We ran HSE06 hybrid DFT on ScPd₂Sb (Pmmn) and found that its calculated band gap including spin-orbit coupling is 0.00 eV.

We ran r2SCAN meta-GGA on YTh₃P₄ (Pm-3m) and found that its calculated band gap including spin-orbit coupling is 0.00 eV.

When CoNi₂Pt (I4/mmm) is calculated with r2SCAN meta-GGA, the calculated band gap including spin-orbit coupling is 0.00 eV.

We ran r2SCAN meta-GGA on AgAu2Cd4 (R-3m) and found that its calculated band gap including spin-orbit coupling is 0.00 eV.

When Ca₄SbAs₂ (I-42d) is calculated with r2SCAN+rVV10, the calculated band gap including spin-orbit coupling is 0.00 eV.

We ran HSE06 hybrid DFT on Y₆ZnTe₃S₂ (C2/m) and found that its calculated band gap including spin-orbit coupling is 0.00 eV.

We ran r2SCAN meta-GGA on CoBiAs (P21/c) and found that its calculated band gap including spin-orbit coupling is 0.00 eV.

When Ca₂Ir₄Ge₃As (P-4m2) is calculated with r2SCAN meta-GGA, the calculated band gap including spin-orbit coupling is 0.00 eV.

We ran r2SCAN+U+rVV10 on NaTl₃Mn₂Cl₉ (P-3m1) and found that its calculated band gap including spin-orbit coupling is 0.00 eV.

When BaPtZn2 (R-3m) is calculated with r2SCAN meta-GGA, the calculated band gap including spin-orbit coupling is 0.00 eV.

We ran r2SCAN meta-GGA on BaRhPtSn₂ (P4/nmm) and found that its calculated band gap including spin-orbit coupling is 0.00 eV.

When Sc₂SnAs (Cmcm) is calculated with r2SCAN meta-GGA, the calculated band gap including spin-orbit coupling is 0.00 eV.